PBEsol + Landauer transport run on the bcc Mo(110) / about 7 Å of melt-quenched MoO2 / bcc W(110) junction, the lowest in energy of 3 small samples, listed from the bottom up, strained by up to 0.3%, close-packed rows parallel (remark: the same calculation in r2SCAN missed its lab check on sharp joins of pure metals; a learned potential made the glass; the film has reacted with the leads) finished: spin-resolved specific resistance (spin up) = 14.0 fΩ m², RA of the spin-down channel alone = 13.4 fΩ m²